DFT results

r2SCAN gives the 24 Zn atoms in amorphous InGaZnO4 (a-InGaZnO4) (melt-quench model no. 7, without defects) (remark: not checked against measurements; a learned potential made the glass) an initial-state Zn 1s core-level shift (CLS) from the mean binding energy of all Zn sites, averaged over the 17 with 4 O nearest neighbours of 0.08 eV and an initial-state Zn 1s core-level shift (CLS) from the mean binding energy of all Zn sites, averaged over the 5 with 5 O nearest neighbours of -0.15 eV. r2SCAN gives the 42 Zn atoms in amorphous In-Ga-Zn oxide (In:Ga:Zn = 1:3:6) (defect-free, quenched sample 3) (remark: not checked against measurements; a learned potential made the glass) an initial-state Zn 1s core-level shift (CLS) from the mean binding energy of all Zn sites, averaged over the 36 with 4 O nearest neighbours of -0.02 eV and an initial-state Zn 1s core-level shift (CLS) from the mean binding energy of all Zn sites, averaged over the 4 with 5 O nearest neighbours of 0.07 eV.